According to rev-vdW-DF2, a (100) slab of GaInPd2Ca (thickness ≈ 9 Å, indices referred to the ordered cell) has an electronic DOS in a window of about ±0.2 eV centered on the Fermi energy of 0.501 states/eV per atom.
According to HSE12s, FeNb5 (C2/m) has a calculated bandgap energy of 0.00 eV.
According to r2SCAN+D4, the neutral point defect V_{N} in C3N (Cmmm) (32-site supercell) (remark: doubtful: differences from other cells or methods may come from unequal k-meshes, smearings or other settings) has a largest single-site spin moment (m_max) of 2.905 Bohr magnetons.
At the SevenNet-l3i5 (machine-learned potential) level, Ni5V (C2/m) shows a wavenumber of the lowest-lying optical phonon at the Brillouin zone centre (negative if imaginary) of 156.3 cm^-1.
At the DFT (PBEsol) level, the point defect W_{Nb} in RhNb (P4/mmm) (25% W-doped) shows an electronic DOS in a window of about ±0.4 eV centered on the Fermi energy of 0.786 states/eV per atom.
At the PET-OMat-S (machine-learned potential) level, Zn2HgCdMg2Te6 (C2) shows a bulk modulus B0 of 37 GPa.
At the DFT-LDA level, a (110)-oriented ZnO surface (I4cm) (9.0 Å thin film) shows an E_vac − E_CBM of 4.93 eV. Measurements on ZnO (phase not stated) find an electron affinity of 4.1 eV (from conduction band level).
At the HSE12s level, a (010) slab of RuTa (thickness ≈ 10 Å, Cu substituted for the outermost Ru) shows a calculated bandgap energy of 0.00 eV.
According to WC, the (100) surface of Sr2Ca2Bi2S (I4/mmm) (12.9 Å film) has a WF of 2.67 eV.
At the r2SCAN meta-GGA level, the point defect Sn_{Fe} in CsCl-type FeSi (6.25% Sn-doped) shows an electronic DOS in a window of about ±0.4 eV centered on the Fermi energy of 0.399 states/eV per atom, an electron spin polarization in an energy window around EF of 36.32 %, a total spin magnetic moment of the cell of 1.931 Bohr magnetons and a largest single-site spin moment (m_max) of 0.860 Bohr magnetons.
At the DFT (PBEsol) level, a (110)-oriented Nb3Ti surface (Fm-3m) (18.4 Å thin film) shows a WF of 4.60 eV.
According to r2SCAN meta-GGA, the (110) surface of CoPtCu2 (P4mm) (3.8 Å film) (remark: doubtful) has an electron spin polarization in an energy window around EF of -45.93 %.
According to HSE06 hybrid DFT, Co substituting for Ni (site 1 of 2) in SrNi4O8 (R-3m) (25% Co) has a total spin magnetic moment of the cell of 1 Bohr magnetons and a largest single-site spin moment (m_max) of 0.569 Bohr magnetons.
According to HSE06 hybrid DFT, GaIr3Ni3Fe5 (C2) (remark: doubtful: it includes the strain energy of another functional's geometry) has an enthalpy of mixing ΔH_mix from the C2/m end members Fe5Ni6Ga and Fe5Ir6Ga of -26.29 meV atom⁻¹.
According to r2SCAN meta-GGA, GaIn2PAs2 (P3m1) has a lattice parameter along the a axis of 4.166 Å and a cell parameter along the c axis of 20.48 Å.
According to DFT (PBEsol), Cd2Pb8Te3SSe6 (Pm) has a harmonic average of the effective mass of holes over crystal directions of 0.223 m_0 and an enthalpy of mixing ΔH_mix from the R3m end members Pb4CdS2Se3 and Pb4CdTe2Se3 of 6.206 meV atom⁻¹.
According to r2SCAN meta-GGA, a (11-20)-oriented LaCsSTe surface (R3m) (4.5 Å thin film) has a VBM depth below vacuum of 4.82 eV.
According to PBEsol+DMFT, FeLa2MgSeS5 (P1) has a calculated bandgap energy of 0.00 eV.
According to HSE06 hybrid DFT, a (110)-oriented Al4Cu3Mn surface (P4/mmm) (4.1 Å thin film) has a total magnetic moment per atom of 0.53 μ_B/atom.
At the HSE06 hybrid DFT level, a (110)-oriented ThCs2H2S4 surface (P-1) (13.1 Å thin film) shows an E_vac − E_CBM of 1.80 eV.
According to MS0, CuGa2AsTe2 (I-4m2) (remark: doubtful: it includes the strain energy of another functional's geometry) has a ΔHf of -0.29 eV atom⁻¹.
According to MACE-MPA-0 (machine-learned potential), the point defect K_{Sc} in monoclinic wolframite NbScO4 (1 in every 8 substituted) has a substitutional energy of 8.00 eV.
At the PET-OMat-S (machine-learned potential) level, a (101)-oriented MnK2Cl4Br2 surface (I4/mmm) (5.7 Å thin film) shows an E_surf of 0.04 J/m2.
According to r2SCAN meta-GGA, a (001)-oriented Au9Mg2 surface (C2/m) (12.4 Å thin film) has an electronic DOS in a window of about ±0.2 eV centered on the Fermi energy of 0.290 states/eV per atom.